CdLaLuO6Si (space group R3, no. 146) / r²SCAN / hole conductivity effective mass (directional harmonic mean) 2.363 m₀
CsH2NaPd (space group R3m, no. 160) / r²SCAN / hole conductivity effective mass (directional harmonic mean) 2.299 m₀
AuC2N3 (space group Cmcm, no. 63) / rVV10 (remark: doubtful) / hole conductivity effective mass (directional harmonic mean) 0.908 m₀
As2GeO8Sr (space group C2/m, no. 12) / r2SCAN+D3(BJ) / hole conductivity effective mass (directional harmonic mean) 2.020 m₀
AlGa3Te6 (space group P1) / PBEsol / hole conductivity effective mass (directional harmonic mean) 0.276 m₀ / polycrystalline shear modulus in the Voigt-Reuss-Hill approximation 17.61 GPa / Hill-averaged Young's modulus 43.37 GPa / ν (Hill average) 0.232 / polycrystalline longitudinal sound velocity 3.056 km/s
As3B4P (space group P-43m, no. 215) / GFN1-xTB (tight binding) / hole conductivity effective mass (directional harmonic mean) 0.207 m₀ / polycrystalline shear modulus in the Voigt-Reuss-Hill approximation 129.8 GPa / Hill-averaged Young's modulus 305.1 GPa / highest Gamma-point phonon wavenumber of the calculated cell 721.9 cm⁻¹ / ΔE_mix vs. F-43m BP and F-43m BAs 9.455 meV per atom / ν (Hill average) 0.175
F4GeIn2 (space group I4/mmm, no. 139) / MS0 / hole conductivity effective mass (directional harmonic mean) 2.000 m₀
ordered CuGa0.5Al0.5Se0.5S1.5 (space group P1, no. 1) / PBEsol / hole conductivity effective mass (directional harmonic mean) 0.406 m₀ / polycrystalline shear modulus in the Voigt-Reuss-Hill approximation 35.22 GPa / Hill-averaged Young's modulus 92.81 GPa / highest Gamma-point phonon wavenumber of the calculated cell 426.6 cm⁻¹ / ΔE_mix vs. I-4 Cu2GaAlSe4 and I-4 Cu2GaAlS4 4.503 meV per atom / ν (Hill average) 0.318
Ba2Y2Ag2SeS5 (space group Cm) / PBEsol / hole conductivity effective mass (directional harmonic mean) 0.474 m₀ / polycrystalline shear modulus in the Voigt-Reuss-Hill approximation 29.37 GPa / Hill-averaged Young's modulus 75.95 GPa / ν (Hill average) 0.293 / polycrystalline longitudinal sound velocity 4.393 km/s
KScTe2 (space group P-3m1, no. 164) / HLE17 / hole conductivity effective mass (directional harmonic mean) 0.382 m₀
CdCrF6Ga (space group P312, no. 149) / TASK / hole conductivity effective mass (directional harmonic mean) 2.792 m₀ / max. atomic spin moment m_s 3.024 Bohr magnetons
KN2Ta (space group I-42d, no. 122) / PBEsol / hole conductivity effective mass (directional harmonic mean) 0.951 m₀ / polycrystalline shear modulus in the Voigt-Reuss-Hill approximation 28.85 GPa / Hill-averaged Young's modulus 74.14 GPa / C11 114.3 GPa / C12 24.62 GPa
Ba2Lu4O9Sr (space group R3, no. 146) / r²SCAN / hole conductivity effective mass (directional harmonic mean) 1.178 m₀ / highest Gamma-point phonon wavenumber of the calculated cell 689.5 cm⁻¹ / ΔE_mix vs. R3 Ba3Lu4O9 and R3 Sr3Lu4O9 -11.20 meV per atom
CaMg5Bi4 (space group P-3m1) / r²SCAN / hole conductivity effective mass (directional harmonic mean) 0.112 m₀
C4Si3Ti (space group R3m, no. 160) / GFN1-xTB (tight binding) / hole conductivity effective mass (directional harmonic mean) 1.169 m₀ / polycrystalline shear modulus in the Voigt-Reuss-Hill approximation 92.58 GPa / Hill-averaged Young's modulus 239.0 GPa / C11 365.9 GPa / C12 130.0 GPa
K3NaO2 (space group P-4m2) / r²SCAN (remark: doubtful: two programs disagree under PBEsol) / hole conductivity effective mass (directional harmonic mean) 4.181 m₀
BNbO4 (space group I-4, no. 82) / PBEsol (remark: doubtful) / hole conductivity effective mass (directional harmonic mean) 2.062 m₀
O6PbSn2Sr (space group Imm2, no. 44) / PBEsol / hole conductivity effective mass (directional harmonic mean) 1.645 m₀ / polycrystalline shear modulus in the Voigt-Reuss-Hill approximation 66.66 GPa / Hill-averaged Young's modulus 174.6 GPa / ν (Hill average) 0.309 / polycrystalline longitudinal sound velocity 5.563 km/s
tristrontium diphosphide (space group C2/m, no. 12) / PBEsol (remark: doubtful) / hole conductivity effective mass (directional harmonic mean) 0.807 m₀
HfO6SnTi (space group P312, no. 149) / r²SCAN / hole conductivity effective mass (directional harmonic mean) 1.250 m₀ / highest Gamma-point phonon wavenumber of the calculated cell 729.0 cm⁻¹ / ΔE_mix vs. P-31m Ti2SnO6 and P-31m Hf2SnO6 12.14 meV per atom
K3Ag3P2 (space group R-3m) / GAM / hole conductivity effective mass (directional harmonic mean) 0.740 m₀
Ba2AuAlO4 (space group P4/mmm) / PBEsol (remark: doubtful) / hole conductivity effective mass (directional harmonic mean) 1.387 m₀
AlInTe3 (space group Cc, no. 9) / PBEsol (remark: doubtful) / hole conductivity effective mass (directional harmonic mean) 0.310 m₀
NaPS2 (space group C2/c, no. 15) / PBEsol / hole conductivity effective mass (directional harmonic mean) 1.238 m₀
BiLuO4 (space group C2/c, no. 15) / r²SCAN / hole conductivity effective mass (directional harmonic mean) 2.968 m₀
ordered PbMgSe0.5S0.5Te (space group Pm, no. 6) / PBEsol / hole conductivity effective mass (directional harmonic mean) 0.309 m₀ / polycrystalline shear modulus in the Voigt-Reuss-Hill approximation 23.78 GPa / Hill-averaged Young's modulus 61.29 GPa / ν (Hill average) 0.288 / polycrystalline longitudinal sound velocity 3.497 km/s
ordered MgSbS2Br0.5Cl0.5 (space group Cm, no. 8) / r²SCAN / hole conductivity effective mass (directional harmonic mean) 2.172 m₀ / highest Gamma-point phonon wavenumber of the calculated cell 341.8 cm⁻¹ / ΔE_mix vs. C2/m MgSbS2Br and C2/m MgSbS2Cl -1.144 meV per atom
Br2HK (space group C2/c, no. 15) / rMGGAC (remark: doubtful) / hole conductivity effective mass (directional harmonic mean) 1.477 m₀
N4WZn3 (space group I-42m, no. 121) / LDA (remark: doubtful) / hole conductivity effective mass (directional harmonic mean) 0.822 m₀
InSe2Y (space group R-3m, no. 166) / WC / hole conductivity effective mass (directional harmonic mean) 0.188 m₀
Al2GeSe (space group I-42d) / r²SCAN / hole conductivity effective mass (directional harmonic mean) 0.531 m₀
Lu2MgO6Ti (space group R-3, no. 148) / PBEsol / hole conductivity effective mass (directional harmonic mean) 0.966 m₀ / polycrystalline shear modulus in the Voigt-Reuss-Hill approximation 76.30 GPa / Hill-averaged Young's modulus 189.8 GPa / C11 283.6 GPa / C12 118.1 GPa